Computed values

According to r2SCAN, cubic Ta4BC3 (No. 221) has an E_f of -0.71 eV/atom.

According to r2SCAN, tetragonal Zr2FeCo5B2 (No. 127) (elements: metals) has a formation energy of the most stable exchange antisite pair of 1.03 eV.

At the r²SCAN+rVV10 level, tetragonal CsSc2Sb2 (No. 139) (remark: the magnetic order is undecided) shows a total magnetic moment per atom of 0.00 μB/atom.

According to r2SCAN, the (100) surface of Ac3BC2N (Cmcm) has a γ_surf of 0.71 J/m2.

According to BEEF-vdW, on RPBE's structures, the (0001) surface of TiInB (P-3m1) has a BEEF-vdW adsorption energy of CO of -0.05 eV.

According to r2SCAN, trigonal KLi5Nb6O12 (No. 157) has an E_f of -2.54 eV/atom.

According to r2SCAN, hexagonal Rb2Zr6O6N3 (No. 193) has an E_f of -2.59 eV/atom.

According to r²SCAN+U, orthorhombic KCuO2 (No. 62) has a crystal density of 3.16 g cm⁻³ and a formation energy with respect to competing phases of 16 meV atom⁻¹.

According to r2SCAN, orthorhombic InAl2Sb3 (No. 36) has a crystal density of 4.74 g cm⁻³, a formation energy with respect to competing phases of 8 meV atom⁻¹ and a cohesion energy of 3.12 eV/atom.

At the r²SCAN+rVV10 level, RbY2InSe4 (R-3m) shows a crystal density of 4.95 g cm⁻³, a formation energy with respect to competing phases of 18 meV atom⁻¹ and a cohesion energy of 4.64 eV/atom.

At the r2SCAN level, the (011) surface of Sc4SiS2 (Cmcm) shows a γ_surf of 1.09 J/m2.

According to r2SCAN, rhombohedral Sm6WO12 (No. 148) (remark: 4f moments left out) has a total magnetic moment per atom of 0.00 μB/atom.

At the the study of adsorption in BEEF-vdW (on RPBE's structures) level, trigonal HfTi2CN2 (01-12) (No. 156) shows a BEEF-vdW ensemble spread of the H* binding energy of 0.24 eV.

According to r2SCAN, monoclinic BiRh2Te3 (No. 7) has a bulk modulus of 101 GPa.

According to r2SCAN, the H_i defect in orthorhombic MgNiGa2 (No. 63) has a H binding energy (one added atom) of -0.29 eV, an effective volume of one added hydrogen atom of 2.5 Å³ and a change in the cell's net magnetic moment due to a single hydrogen interstitial of 0.00 μB.

At the r2SCAN level, the (100) surface of Cs2KYH4F2 (I4/mmm) shows a γ_surf of 0.28 J/m2.